Q: What does r²SCAN + T-matrix and Boltzmann transport give for a B dopant on a P site in cubic AlP (neutral, 2 unpaired electrons, 1e20 defects/cm³) (remark: this method missed its lab check; leaves out scattering by the defect's spin or reorientation; rough, as its electronic state depends on the k-points)?
A: The average phonon-defect relaxation rate 1/τ at 1 THz, mass mismatch only is 0.018 ns⁻¹, the average phonon-defect relaxation rate 1/τ at 1.5 THz, mass mismatch only is 0.094 ns⁻¹, the average phonon-defect relaxation rate 1/τ at 2 THz, mass mismatch only is 0.31 ns⁻¹, the average phonon-defect relaxation rate 1/τ at 3 THz, mass mismatch only is 1.9 ns⁻¹, the average phonon-defect relaxation rate 1/τ at 4 THz, mass mismatch only is 9.0 ns⁻¹ and the average phonon-defect relaxation rate 1/τ at 6 THz, mass mismatch only is 27 ns⁻¹.